First-principles data

[DFT (r2SCAN)] 2H-tungsten disulfide, C_S-C_S, 2H polytype, at the measured lattice, charge 0, D3h symmetry, local vibrational mode: the 4th highest of 5, shared by the defect's C and C: ¹²C→¹³C isotope shift of the harmonic frequency with both defect C atoms substituted = -19.1 cm⁻¹
[r2SCAN+rVV10//rev-vdW-DF2] Ir(EtCp)(CO)2 adsorbed on Ir(111) precovered with 5.6 CO per nm², 1.61 nm² surface supercell (remark: the same calculation in rev-vdW-DF2 missed its lab check on clean surfaces; an adsorbate's ring lies on the surface, and has nearly left its metal; it binds differently on the clean surface): coverage-induced change in adsorption energy from the clean surface (positive if weaker) = 0.99 eV
[r2SCAN-D4//ωB97X-D3(BJ)] pre-reaction complex of the gas-phase ligand exchange WO(C₂H₅)F₃ + Zn(C₂H₅)₂ → WO(C₂H₅)₂F₂ + Zn(C₂H₅)F, spin multiplicity 1 (remark: not checked against measurements): 298 K enthalpy referenced to the isolated reactants = -20.7 kJ mol⁻¹
[DFT-PBEsol] alpha-Al2O3 [R-3c], interstitial Pt, in the lowest form on its migration path (remark: a rival form or path lies close; the supercell may bias an open shell's anisotropy; not checked against measurements): P_min (q = +2, EF at VBM), lowest principal value of the elastic dipole tensor Pij (P > 0 for expansion) = 20.5 eV, middle of the three eigenvalues of the elastic dipole P, charge state q = +2, Fermi level pinned at the VBM, P > 0 for expansion = 24.6 eV, maximum eigenvalue of the elastic dipole tensor Pij for q = +2 and EF = E_VBM (positive = expansive) = 53.9 eV
[r2SCAN+rVV10] a-GeSe₂, reaction Se-Se + HBr → Se-Br + H-Se of one molecule with one Se-Se bond, at one 2.34 Å bond picked for a low transition state and for a low product, with the attacked Se bonded to 1 Se and 1 Ge, and the leaving Se to 1 Se and 1 Ge at an angle of 101° to the bond (remark: barely checked against measurements; a learned potential made the glass; other bonds change too; probably about 0.2 eV too low, to judge by coupled cluster on molecules; the highest of 2 saddles; counted from a lower form of the glass): ETS (vs. free gas + empty glass) = 0.67 eV
[DFT (r2SCAN)] amorphous In-Ga-Zn oxide (In:Ga:Zn = 4:1:1), O atom (bonded to 4 In; 3.43 Å from the defect) at an O vacancy with one H 3.2 Å away (charge -1; as H on metal; the missing O was bonded to 2 In, 1 Ga and 1 Zn; the metals nearest to the vacant site are Ga at 1.5 Å, In at 1.9 Å, In at 2.1 Å, Ga at 3.7 Å and In at 3.8 Å) (remark: such values missed their lab check; a learned potential made the glass; it may ionize in a larger cell; metals trap two of the electrons, and in HSE06 such forms are almost never as stable as charge +1; includes a lasting rearrangement of the glass): ¹⁷O quadrupole coupling C_Q (eQV_zz/h) = -2.44 MHz, electric field gradient asymmetry parameter = 0.25
[harmonic transition-state theory on RPBE//rev-vdW-DF2] I dissociation step SiI₂N(C(CH₃)(NCH(CH₃)₂))(CH(CH₃)₂)(ad) → SiIN(C(CH₃)(NCH(CH₃)₂))(CH(CH₃)₂)(ad) + I(ad) on the Co/Si-terminated CoSi(100) slab (remark: close to its periodic image, so may depend on the cell's size): log10(k1/s⁻¹), forward step, T = 200 °C = 10.9, log10(k1/s⁻¹), forward step, T = 300 °C = 11.2, log10(k1/s⁻¹), forward step, T = 400 °C = 11.4, log10 of the backward rate constant in site⁻¹ s⁻¹ at 300 °C and unit coverages = 3.2
[optB88-vdW//rev-vdW-DF2] Mo(CH₂CHCH₂)₄ on O-precovered Mo(110) (11.4 O/nm²), 1.75 nm² surface supercell (remark: the same calculation in rev-vdW-DF2 missed its lab check on clean surfaces; the layer has a lower arrangement that the search missed; it binds differently on the clean surface): coverage-induced change in adsorption energy from the clean surface (positive if weaker) = 0.93 eV
[r2SCAN+rVV10] hafnium substituting for zinc at the 180-degree domain wall on (213̄0) in wurtzite ZnO, an IDB* broken by a kink at every 2.5 cells, which steps forward by shifting these kinks along, carrying one defect of charge +2 on every 89 Å² of wall (remark: not checked against measurements; uncorrected for its images' field, which can attract the wall): activation energy of the single wall step that crosses the defect, taken in the easier direction = 0.088 eV, harder-direction activation barrier for a domain-wall step across the defect = 0.090 eV, overall barrier to wall passage through the defect, lower-barrier direction = 0.792 eV, largest overall uphill energy for the domain wall to get past the defect, harder of the two directions = 0.794 eV
[DFT (r2SCAN)] amorphous In-Ga-Zn oxide (In:Ga:Zn = 3:2:1), O atom (bonded to 1 In, 1 Ga and 2 Zn; 2.87 Å from the defect) at an O vacancy holding one H (charge +1; as H on metal; the missing O was bonded to 1 In, 1 Ga and 2 Zn; nearest metals Ga at 1.9 Å, Zn at 2.3 Å, In at 2.5 Å, Zn at 2.6 Å and Ga at 3.2 Å) (remark: such values missed their lab check; a learned potential made the glass; includes a lasting rearrangement of the glass): ¹⁷O quadrupole coupling C_Q (eQV_zz/h) = -2.02 MHz, electric field gradient asymmetry parameter = 0.85
[rev-vdW-DF2 on r2SCAN+rVV10 geometries] a-As₂Se₃, one H2 molecule, at the migration bottleneck of one glass model, centred 1.98 Å from the nearest atom before gas insertion, tightest contact 2.56 Å from guest H to host Se (remark: not checked against measurements; a learned potential made the glass): permeation barrier (highest point on the lowest-barrier path through the glass, relative to the free gas) = 0.50 eV, percolation barrier for diffusion through the glass, measured from the deepest site = 0.53 eV
[r2SCAN molecular dynamics] aminated monoclinic HfO2(001), with 3.8 bridging NH2 and 3.8 bridging OH per nm², after adding 3.8 HF per nm², one impact of a neutral 25 eV Ar atom, normal-incidence trajectory, lateral offset 0.12 Å from F (0.3 Å above top) and 1.94 Å from Hf (0.8 Å below top), T = 0 K, evaluated when the force on the projectile is greatest (remark: the total energy wasn't well conserved; one trajectory, not a mean): projectile KE = 11.51 eV
[r2SCAN+rVV10] unpassivated Rh(111) surface, reaction CCTBA → CO* + C11H10Co2O5* (dissociative adsorption), surface cell area 0.99 nm² (remark: not checked against measurements; r2SCAN+rVV10's magnetism here may be an artefact): adsorption energy before reaction (negative if bound) = -4.96 eV, energy of the product at the best site found, relative to the separated reactants = -4.11 eV
[r2SCAN on r2SCAN+rVV10 geometries] OH-terminated bixbyite In₂O₃(111) with a bridging OH density of 3.4 nm⁻², C atom (in C2F3O2; bonded to 3 F and C) of the adsorbed product of the step OH* + CF3COOH → O2CCF3* + H2O, coverage 0.56 × 10¹⁴ cm⁻² (remark: the product may have lower forms): ground-state Bader charge of C = 1.83 e, Bader charge of C with the core hole (hole charge included) = 0.93 e, Bader electrons gained by the adsorbate upon core-hole creation (overestimates the charge transfer) = 0.16
[HSE06 on r2SCAN geometries] amorphous oxide of In and Ga in the atomic ratio 1:5, Ga atom (bonded to 4 O; 3.79 Å from the defect) at interstitial H (charge -1; as a hydroxyl; nearest metals Ga at 2.3 Å, Ga at 2.6 Å, In at 2.7 Å, Ga at 2.8 Å and Ga at 3.1 Å) (remark: such values missed their lab check; a learned potential made the glass; metals trap two of the electrons, and in HSE06 such forms are almost never as stable as charge +1): C_Q (e²qQ/h) of ⁷¹Ga = 15.7 MHz
[r2SCAN on r2SCAN+rVV10 geometries] amorphous Al3O3N, reaction Al-O + H2 → Al-H + H-O of one molecule with one Al-O bond, at one 1.76 Å bond picked as typical, with the attacked Al bonded to 2 O and 2 N, and the leaving O to 3 Al at angles of 93° and 137° to the bond (remark: not checked against measurements; a learned potential made the glass; the search is unsure in glasses with a metal): pre-reactive complex energy relative to the separated reactants (free molecule and empty glass) = 0.71 eV